Simulation summary

A surface W atom (bonded to 10 W, and to Cl of the adsorbate; level with the adsorbate-free surface's top heavy atom; one of 9 alike) beside reacted MoCl5 (split into Cl2Mo (on W) and 3 × Cl (on W)) on clean W(110) surface (at a coverage of 0.88/nm²) was studied in PBEsol ΔSCF on r²SCAN+rVV10 geometries (remark: its lab check passed, but had no case like this; other products may be lower), where its W 4f7/2 BE (vs. EF, one-point calibration to experiment) equals 31.20 eV and its W 4f7/2 relative binding energy (substrate line set to zero) equals -0.19 eV.